Ag5InSn (space group P4/mmm) by DFT (r2SCAN) → mean Bader charge (Ag) -0.14 e, mean Bader charge (In) 0.40 e, mean Bader charge (Sn) 0.29 e